Task: estimate the optB88-vdW//r2SCAN+rVV10 result for the reaction GaCl3 → GaCl2* + Cl* at a full inhibitor layer of aniline (bound by aniline → C6H6N* + ½ H2; 4.5 per nm²) on clean (100) surface of TiN (slab cell with a surface area of 1.78 nm²) (remark: not checked against measurements; from a constrained structure, not a true saddle; other bonds change too; the top may be a constrained point on the way into the layer).
Answer: transition-state energy (relative to the separated reactants) 0.19 eV and shift of the transition-state energy by the inhibitor (inhibited less uninhibited surface, each at its best site) 3.25 eV

Task: estimate the r2SCAN+rVV10 result for the reaction Mo(CO)6 → Mo(CO)5* + CO on (101) surface of α-cristobalite SiO$_2$ at a coverage of 4.9 OCH$_3$ nm⁻² (slab cell with a surface area of 1.63 nm²).
Answer: Mo-O distance at the transition state (a bond that the reaction forms) 2.68 Å, Mo-C distance at the transition state (a bond that the reaction breaks) 2.85 Å, lower bound on the transition state's imaginary frequency 96 cm-1 and zero-point correction to the transition-state energy (relative to the separated reactants) -0.02 eV

Q: What does r2SCAN+rVV10 give for Si3H8 adsorbed on OH-terminated amorphous HfO$_2$ (6.7 OH nm⁻²) (slab cell with a surface area of 1.19 nm²) (remark: not checked against measurements; one patch of a glass that a learned potential made)?
A: The molecular adsorption energy (negative if bound) is -0.77 eV.

Q: What does optB88-vdW//r2SCAN+rVV10 give for the reaction [C5H7O2]* + HfCp2Me2 → Me* + [C5H7O2]Hf(C5H5)2Me* (HfCp2Me2 = bis(cyclopentadienyl)dimethylhafnium) at a full inhibitor layer of acetylacetone (enol) (bound by Hacac → C5H7O2* + ½ H2; 2.5 per nm²) on bare ruthenium(0001) (slab cell with a surface area of 1.57 nm²) (remark: not checked against measurements; other bonds change too)?
A: The transition-state energy (relative to the separated reactants) is -0.08 eV, the activation barrier (from the adsorbed state) is 1.02 eV and the reaction energy (from the separated reactants to the adsorbed products) is -1.47 eV.

Q: What does rev-vdW-DF2//r2SCAN+rVV10 give for MoCl5 adsorbed on a full inhibitor layer of 3-hexyne (bound by hexyne + H* → C6H11*; 2.7 per nm²), less one molecule per cell, on amorphous WO$_3$ surface bearing 4.1 OH groups per square nanometer, a model of the native oxide on W metal (slab cell with a surface area of 1.46 nm²) (remark: not checked against measurements; one patch of a glass that a learned potential made)?
A: The molecular adsorption energy (negative if bound) is -0.70 eV.

Q: What does r2SCAN+rVV10 give for the reaction [C4H2S]H* + RuO4 → [C4H2S]ORuO2(OH)* at a full inhibitor layer of thiophene (bound by thiophene → C4H3S* + ½ H2; 4.7 per nm²) on bare copper(111) (slab cell with a surface area of 1.48 nm²) (remark: not checked against measurements)?
A: The transition-state energy (relative to the separated reactants) is -0.31 eV and the reaction energy (from the separated reactants to the adsorbed products) is -2.12 eV.

Q: What does rev-vdW-DF2//r2SCAN+rVV10 give for the reaction HfCp(NMe2)3 → Hf(C5H5)(NMe2)2* + NMe2* (HfCp(NMe2)3 = (cyclopentadienyl)tris(dimethylamido)hafnium) at a full inhibitor layer of butanethiol (bound by BuSH → C4H9S* + ½ H2; 6.1 per nm²), less one molecule per cell, on bare tungsten(110) (slab cell with a surface area of 1.48 nm²) (remark: not checked against measurements; from a constrained structure, not a true saddle; the reference layer relaxed to a lower form)?
A: The transition-state energy (relative to the separated reactants) is 5.75 eV, the activation barrier (from the adsorbed state) is 6.30 eV and the shift of the transition-state energy by the inhibitor (inhibited less uninhibited surface, each at its best site) is 8.13 eV.

Q: What does transition-state theory on r2SCAN+rVV10 give for the reaction [C5H7O2]* + Hf(NMe2)4 → NMe2* + [C5H7O2]Hf(NMe2)3* (Hf(NMe2)4 = tetrakis(dimethylamido)hafnium) at a full inhibitor layer of acetylacetone (enol) (bound by Hacac + OH* → C5H7O2* + H2O; 3.6 per nm²) on OH-terminated amorphous Al$_2$O$_3$ (7.2 OH nm⁻²) (1.11 nm² periodic slab, gas held at 10 Pa) (remark: not checked against measurements; from a constrained structure, not a true saddle; one patch of a glass that a learned potential made; the product can fall back, so it assumes a further step that takes 1 s; the slab has a lower form; the top may be a constrained point on the way into the layer; with estimated vibrations)?
A: The log10 of the net rate per site in s⁻¹, ignoring competing reactions (150 °C) is -25.1 and the log10 of the net rate per site in s⁻¹, ignoring competing reactions (250 °C) is -21.5.

Q: What does optB88-vdW//r2SCAN+rVV10 give for H2 adsorbed on Cu2O(100) with 5.6 bridging OH per nm² (a model of copper's native oxide), carrying the product of O-H* + Ru(EtCp)(dmpd) → O-Ru(EtCp)* + Hdmpd (slab cell with a surface area of 1.43 nm²) (remark: not checked against measurements; the precursor's own reaction is doubtful)?
A: The molecular adsorption energy (negative if bound) is -0.11 eV.

Task: estimate the transition-state theory on optB88-vdW//r2SCAN+rVV10 result for the reaction [C6H5N]H* + Ru(EtCp)2 → [C6H5N]Ru(EtCp)* + EtCpH (Ru(EtCp)2 = bis(ethylcyclopentadienyl)ruthenium) at a full inhibitor layer of aniline (bound by aniline → C6H6N* + ½ H2; 3.0 per nm²), less one molecule per cell, on bare rhodium(111) (0.99 nm² periodic slab, gas held at 10 Pa) (remark: not checked against measurements; an unconfirmed saddle; its electronic state is in doubt; r2SCAN+rVV10's magnetism here may be an artefact; the separated products may be too high; with estimated vibrations).
Answer: log10 of the net rate per site in s⁻¹, ignoring competing reactions (150 °C) -12.1, log10 of the net rate per site in s⁻¹, ignoring competing reactions (250 °C) -10.0 and log10 of the net rate per site in s⁻¹, ignoring competing reactions (350 °C) -8.6